When the band of the Si-O stretch of OH bonded to Hf and Si (one mode per cell) at the reacting site before the step O-HfCl3* + H2 → O-HfHCl2* + HCl (earlier: HfCl4 binds at O-H and loses Cl as HCl) on α-cristobalite SiO2(101) with 4.9 single silanols per nm² (1.6 nm² cell) is calculated with PBEsol (remark: such values missed their lab check in r2SCAN+rVV10; less sure, as it couples to atoms that were held), the harmonic wavenumber is 807 cm-1.